formula	case	theory	remark	result
4H-carborundum	Ti atom occupying a Si lattice site adjacent to a Si antisite on the C site, 4H polytype, charge +1, spin 1/2, on the quasi-cubic site of C and the quasi-cubic site of Si, about C3v symmetry, nucleus: Si with 4 C at 1.88 to 2.00 Å, 6.66 Å from the atom with the most spin	HSE06	-	atomic spin population (Voronoi partitioning) 0.013 electrons; s-projected spin magnetization within the atom's PAW sphere 0.002 electrons; site-projected net spin of p character (PAW sphere) 0.007 electrons; d-projected spin magnetization within the atom's PAW sphere 0.001 electrons
baddeleyite-type hafnium(IV) oxide	W atom occupying a Hf lattice site adjacent to a Sn atom occupying a Hf lattice site, charge -2, spin 1, about C1 symmetry, nucleus: Hf with 7 O at 2.04 to 2.24 Å, 3.39 Å from the atom with the most spin	DD-PBE0 on HSE06 geometries	-	atomic spin population (Voronoi partitioning) 0.006 electrons
hexagonal lanthanum sesquioxide	Zr atom occupying a La lattice site, charge 0, spin 1/2, about Cs symmetry, nucleus: O with 1 Zr at 2.15 Å and 3 La at 2.32 to 2.37 Å, 2.15 Å from the atom with the most spin	r2SCAN on HSE06 geometries	this charge is never the stable one	atomic spin population (Voronoi partitioning) 0.068 electrons